DFT results

Crystal & System & Theory & Remark & Energy of the vertical +1 → +2 charge transition level measured from the valence band edge of amorphous InGaZn$_{4}$O$_{7}$ [eV] & E$_{rel}$ (q: +1 → +2, after the vertical transition) [eV] & ΔQ between the relaxed geometries of charge states +2 and +1 [amu^½ Å] \\
\hline
N_O defect near the interface between amorphous Al$_{2}$O$_{3}$ and the amorphous InGaZn$_{4}$O$_{7}$ beneath it & layer: amorphous Al$_{2}$O$_{3}$, distance from interface 1: 2.3 Å, bonded atoms: 4 Al & HSE06 & one site in one model; a metastable level; includes a wider rearrangement of the stack; not converged with the cell's size; its depth differs with its charge; this method missed its lab check; includes rebonding & -0.14 & 1.69 & 12.2 \\